Q: What does r2SCAN+rVV10 give for FrSrSb [P4/nmm]?
A: The distance between the nearest strontium and antimony atoms is 3.32 Å and the distance between the nearest francium and antimony atoms is 3.89 Å.